{"formula": "low quartz (silica)", "case": "Sn incorporated on the Si sublattice (Sn_Si), charge -1, spin 1/2, about C1 symmetry, nucleus: O with 2 Si at 1.60 to 1.64 Å, 3.31 Å from the atom with the most spin", "xc": "PBEsol on HSE06 geometries", "remark": "a lower, rearranged state exists", "isotropic ¹⁷O hyperfine coupling a [MHz]": -17.1, "axial ¹⁷O hyperfine coupling b (A∥ = a + 2b) [MHz]": -1.13, "quadrupole coupling eQVzz/h of ¹⁷O [MHz]": -5.25, "net spin on the atom (in its Voronoi cell) [electrons]": 0.027}
{"formula": "monoclinic hafnia", "sg": "P2₁/c, No. 14", "case": "Al incorporated on the Hf sublattice next to an O vacancy (Al_Hf–V_O), charge +2, spin 1/2, on the O site with 3 Hf at a mean 2.08 Å, about C1 symmetry, nucleus: O with 1 Al at 1.85 Å and 2 Hf at 2.08 to 2.18 Å, 2.39 Å from the atom with the most spin", "xc": "PBEsol on HSE06 geometries", "isotropic ¹⁷O hyperfine coupling a [MHz]": -25.1, "axial ¹⁷O hyperfine coupling b (A∥ = a + 2b) [MHz]": -26.2, "quadrupole coupling eQVzz/h of ¹⁷O [MHz]": -3.00, "net spin on the atom (in its Voronoi cell) [electrons]": 0.168}